First-principles data

compound, space group, case, theory, remark, result, lab value
Ir2B, Pnnm, -, GGA-PBEsol, -, density of states within about 0.2 eV of the Fermi level 0.550 states/eV per atom, -
GaAlBNAs2, Cm, -, HSE06 hybrid DFT, -, calculated band gap 0.00 eV, -
Pd2Sn2SeS5, Cm, -, rVV10, -, mean electron mass 0.35 electron masses, -
V2Zn5In, C222, -, GGA-PBEsol, -, net moment 0.61 μB per atom, -
sodium nickel oxide (NaNiO2), P2_1/c, "[100], [010] shear strain component = +1.5%", r2SCAN meta-GGA, without LO-TO splitting, top optical phonon 585 cm⁻¹, -
GaAl7As8, P3m1, -, r²SCAN0, -, calculated smallest direct gap 2.993 eV, -
K3Na6As2P, Immm, +1.5% biaxial strain in the (010) plane, GGA-PBEsol, without LO-TO splitting, top optical phonon 203 cm⁻¹, -
BaSrLaRuO6, R3, +1.5% uniaxial strain along [11-20], r2SCAN meta-GGA, not the ground state, volume 15.3 Å³ per atom, -
IrCu, I4_1/amd, -, GGA-PBEsol, -, resistivity at 300 K 18.0 μΩ cm, -
Ir3Ga2B, Pmm2, -, r²SCAN-L, -, energy of formation -0.34 eV per atom, -
1T-hafnium disulfide, -, -, M05, -, calculated band gap 2.78 eV, band gap = 1.96 eV (n-type)
BaSrCa2Pt, P4/mmm, -, PBEsol+SOC, doubtful: it includes the strain energy of another functional's geometry, energy of formation -0.37 eV per atom, -